BaSrCu2Si2 in P-3m1, on the lattice of BaCaCu2Si2; r²SCAN; computed bandgap energy: 0.0 eV
monoclinic NiCu2SiO4 in P2/m, #10, uniaxial strain ε = -1.6% along [001]; PBE0; computed bandgap energy: 3.9 eV
tetragonal NbIn2CsTe4 in I-42m, #121; HSE; computed bandgap energy: 1.7 eV
TaMo3Ru4Au4 in Imm2; HSE; computed bandgap energy: 0.0 eV
tetragonal Al3MoY4 in I4/mmm, #139; HISS; computed bandgap energy: 0.0 eV
orthorhombic Bi2Sr3BaO in Immm, #71; HSE; computed bandgap energy: 1.3 eV
tetragonal Na2Ca2SbBi in P4mm, #99; HISS+SOC; computed bandgap energy: 1.2 eV
tetragonal ScLiO2 in I41/amd, #141, using the LiAlO2 cell parameters; SCAN+rVV10; computed bandgap energy: 3.8 eV
trigonal ZrSn2S2Se4 in P-3m1, #164; HSE; computed bandgap energy: 1.2 eV
tetragonal Li2BrClF8 in P-4, #81; LDA; computed bandgap energy: 3.1 eV
MgHfRh4Zn2 in P4/mmm; HSE; computed bandgap energy: 0.0 eV
monoclinic SrAsH in P21/m, #11, (010) in-plane biaxial strain of +1.6%; GGA-PBEsol; computed bandgap energy: 0.3 eV
tetragonal Mg2KCsAs2 in P4mm, #99, using the CsKMg2P2 cell parameters; r²SCAN; computed bandgap energy: 1.7 eV
orthorhombic Hg2SeS in Cmmm, #65; mBEEF; computed bandgap energy: 0.0 eV
layered hexagonal MoMgN2, uniaxial strain ε = +0.8% along [11-20]; HSE; computed bandgap energy: 1.2 eV
orthorhombic HgPd2Zr in Fmmm, #69; HSE; computed bandgap energy: 0.0 eV
hexagonal Cu3Ir2Pt in P-6m2, #187, under biaxial strain of +2.25% in the (0001) plane, other dimensions fixed; r²SCAN; computed bandgap energy: 0.0 eV
trigonal TiSc in P-3m1, #164, 4:4 superlattice; HSE; computed bandgap energy: 0.0 eV
W, +1% [111] uniaxial strain, lateral dimensions fixed; optB86b-vdW; computed bandgap energy: 0.0 eV; vs experiment: unstrained W (Im-3m): band gap = 0 eV (a metal, no gap)
tetragonal SnBaN2 in I-42d, #122; HSE; computed bandgap energy: 2.5 eV
rhombohedral InScN2 in R-3m, #166, (0001) in-plane biaxial strain of -0.75%; HSE; computed bandgap energy: 2.1 eV
tetragonal Ti2ZrSi2 in P4/mbm, #127; HSE; computed bandgap energy: 0.0 eV
tetragonal Nb2HfN in P4/nmm, #129, (001) in-plane biaxial strain of +3%; LDA; computed bandgap energy: 0.0 eV
SnSi6C in P-42m, +2.4% biaxial strain in the (001) plane; GGA-PBEsol; computed bandgap energy: 0.0 eV
tetragonal SnCdAg2Te4 in I-42m, #121; HSE12; computed bandgap energy: 0.9 eV
tetragonal Nb2S in P4/nmm, #129; HSEsol; computed bandgap energy: 0.0 eV
tetragonal AgCsBr2 in P4/nmm, #129; HSE; computed bandgap energy: 3.1 eV
orthorhombic Cd3Be2STe4 in Imm2, #44, at 2 GPa; HSE; computed bandgap energy: 1.9 eV
tetragonal Ru2HfSi2 in I4/mmm, #139; revTPSS; computed bandgap energy: 0.0 eV
trigonal Hg6S5Se in P31m, #157, using the Cd6S5Se cell parameters; PBEsol+D3; computed bandgap energy: 0.0 eV
monoclinic GeSi3 in P2/m, #10; HSE; computed bandgap energy: 0.7 eV
hexagonal ZnZr5 in P-62m, #189, [1-100]–[11-20] shear strain: +1.5%; GGA-PBEsol; computed bandgap energy: 0.0 eV